Compound; Space group; Case; Method; Result; lab value
V3CeCa3NaO13; P1, No. 1; -; r²SCAN+U; "mass density 3.79 g/cc; E_hull (compound itself excluded from the hull) 23 meV per atom"; -
Pb3Ga2Hf6C3; P-3m1, No. 164; -; DFT-r2SCAN; "mass density 11.73 g/cc; E_hull (compound itself excluded from the hull) 47 meV per atom; cohesive energy per atom 6.03 eV per atom; total density of states (TDOS) at E_F 0.25 per eV per atom"; -
chalcopyrite CdSiAs2; -; -; r²SCAN+rVV10; "mass density 5.09 g/cc; E_hull (compound itself excluded from the hull) -49 meV per atom; cohesive energy per atom 3.26 eV per atom"; density 5.12 g/cm³ (chalcopyrite, from lattice constants)
Hf2Ga2NaN5; P3m1, No. 156; -; DFT-r2SCAN; "mass density 8.06 g/cc; cohesive energy per atom 5.57 eV per atom"; -
Ta5C3N3; Cmcm, No. 63; -; DFT-r2SCAN; "mass density 12.72 g/cc; E_hull (compound itself excluded from the hull) 125 meV per atom; cohesive energy per atom 7.83 eV per atom; total density of states (TDOS) at E_F 0.25 per eV per atom"; -
Cu2Ti2P3; P6_3/mmc, No. 194; -; DFT-r2SCAN; "mass density 5.08 g/cc; cohesive energy per atom 4.69 eV per atom; total density of states (TDOS) at E_F 0.368 per eV per atom"; -
dimorphite (As4S3); -; -; DFT-r2SCAN; "mass density 3.28 g/cc; E_hull (compound itself excluded from the hull) 6 meV per atom; cohesive energy per atom 3.04 eV per atom"; density 3.58 g/cm³ (dimorphite)
MgIn4SnTe4I3Br; P3m1; -; DFT-r2SCAN; "mass density 4.96 g/cc; E_hull (compound itself excluded from the hull) 23 meV per atom; cohesive energy per atom 2.74 eV per atom"; -
Be15CaSe16; P-3m1, No. 164; -; DFT-HSE06; "mass density 4.69 g/cc; E_hull (compound itself excluded from the hull) 545 meV per atom"; -
Ta11Se2S3; P2_1/m, No. 11; -; r²SCAN+rVV10; "mass density 13.48 g/cc; E_hull (compound itself excluded from the hull) 98 meV per atom; cohesive energy per atom 7.18 eV per atom; total density of states (TDOS) at E_F 0.49 per eV per atom"; -
Pa2CuAu3; Pmm2; -; DFT-r2SCAN; "mass density 15.10 g/cc; E_hull (compound itself excluded from the hull) 218 meV per atom; cohesive energy per atom 4.74 eV per atom; total density of states (TDOS) at E_F 0.95 per eV per atom"; -
Hf5BN3; Cm, No. 8; -; DFT-r2SCAN; "mass density 12.95 g/cc; E_hull (compound itself excluded from the hull) 40 meV per atom; cohesive energy per atom 7.30 eV per atom; total density of states (TDOS) at E_F 0.33 per eV per atom"; -
Ti2GaGeC; Pnma; -; DFT-r2SCAN; "mass density 5.66 g/cc; cohesive energy per atom 5.42 eV per atom; total density of states (TDOS) at E_F 0.329 per eV per atom"; -
Li2SrCu2N2; P4/mbm; -; DFT-r2SCAN; "mass density 4.44 g/cc; E_hull (compound itself excluded from the hull) 27 meV per atom; cohesive energy per atom 3.61 eV per atom"; -
Zr4ScN; C2/c, No. 15; -; DFT-r2SCAN; "mass density 5.76 g/cc; E_hull (compound itself excluded from the hull) 63 meV per atom; cohesive energy per atom 5.92 eV per atom; total density of states (TDOS) at E_F 0.95 per eV per atom"; -
InRh12Sb10Se13; P3; -; r²SCAN+rVV10; "mass density 8.41 g/cc; E_hull (compound itself excluded from the hull) 23 meV per atom"; -
Ga6PtK; P4/nmm, No. 129; -; DFT-r2SCAN; "mass density 6.87 g/cc; E_hull (compound itself excluded from the hull) 16 meV per atom; cohesive energy per atom 3.30 eV per atom; total density of states (TDOS) at E_F 0.30 per eV per atom"; -
SiSe2; I-43m, No. 217; -; DFT-r2SCAN; "mass density 3.14 g/cc; E_hull (compound itself excluded from the hull) 38 meV per atom; cohesive energy per atom 3.73 eV per atom"; SiSe2 (phase not stated): density 3.665 g/cm³, cohesive energy 3.61 eV per atom (heats of formation)
Rb2ScCuP2; P-4m2; -; r²SCAN+rVV10; "mass density 3.83 g/cc; E_hull (compound itself excluded from the hull) 44 meV per atom; cohesive energy per atom 3.64 eV per atom"; -
Au2Pt3Li14B10C10; R-3m, No. 166; spin-restricted; r²SCAN+D4; "mass density 6.00 g/cc; total density of states (TDOS) at E_F 0.123 per eV per atom"; -
HfSc3LaGeN3; Cmcm, No. 63; -; DFT-r2SCAN; "mass density 6.39 g/cc; cohesive energy per atom 6.20 eV per atom; total density of states (TDOS) at E_F 0.249 per eV per atom"; -
SnLa2Pb4Te9; C2/m, No. 12; -; r²SCAN+rVV10; "mass density 6.82 g/cc; E_hull (compound itself excluded from the hull) 144 meV per atom; cohesive energy per atom 3.68 eV per atom; total density of states (TDOS) at E_F 0.38 per eV per atom"; -
ThP2O7; P1; -; DFT-r2SCAN; "mass density 3.91 g/cc; cohesive energy per atom 6.23 eV per atom"; ThP2O7 (α, cubic, Pa-3): density 4.06 g/cm³ (powder)
Cs2Ti9Pb5Bi6; Fmmm; -; r²SCAN+rVV10; "mass density 8.39 g/cc; E_hull (compound itself excluded from the hull) 13 meV per atom; cohesive energy per atom 3.78 eV per atom; total density of states (TDOS) at E_F 0.50 per eV per atom"; -
SnS2; R-3m; -; r²SCAN+rVV10; "mass density 4.34 g/cc; E_hull (compound itself excluded from the hull) -84 meV per atom; cohesive energy per atom 3.73 eV per atom"; "SnS2 (P-3m1): cohesive energy 3.49 eV per atom (heats of formation); SnS2 (α): density 4.5 g/cm³"
AlIn7As8; P3m1, No. 156; -; r²SCAN+rVV10; "mass density 5.42 g/cc; E_hull (compound itself excluded from the hull) 12 meV per atom; cohesive energy per atom 3.30 eV per atom"; -
HfBeTe; P-3m1, No. 164; -; r²SCAN+rVV10; "mass density 8.51 g/cc; E_hull (compound itself excluded from the hull) 197 meV per atom; cohesive energy per atom 4.82 eV per atom; total density of states (TDOS) at E_F 0.58 per eV per atom"; -
Ru3Al2Si3; P-4n2; -; r²SCAN+rVV10; "mass density 6.69 g/cc; E_hull (compound itself excluded from the hull) 65 meV per atom; cohesive energy per atom 5.89 eV per atom"; -
Pt2Ir2RhV; C2/m, No. 12; -; DFT-r2SCAN; "mass density 18.04 g/cc; E_hull (compound itself excluded from the hull) 45 meV per atom; cohesive energy per atom 6.31 eV per atom; total density of states (TDOS) at E_F 0.72 per eV per atom"; -
LiRh3Ga2; P-3m1; -; DFT-r2SCAN; "mass density 9.67 g/cc; E_hull (compound itself excluded from the hull) -21 meV per atom; cohesive energy per atom 4.62 eV per atom; total density of states (TDOS) at E_F 0.32 per eV per atom"; -
NbZrHf4Sc2N8; P4/mmm, No. 123; -; DFT-r2SCAN; "mass density 9.98 g/cc; cohesive energy per atom 7.16 eV per atom; total density of states (TDOS) at E_F 0.313 per eV per atom"; -
TaNi2Cu; I4/mmm; -; DFT-r2SCAN; "mass density 12.17 g/cc; E_hull (compound itself excluded from the hull) 55 meV per atom; cohesive energy per atom 5.48 eV per atom; total density of states (TDOS) at E_F 0.58 per eV per atom"; -